Simulation summary

Calculations on cubic CaH₂ (calcium dihydride) in Fm-3m (under an applied pressure of 16 GPa) with PBE+D3(BJ) yield an enthalpy with the P42/mnm phase taken as zero of -255.4 meV per atom.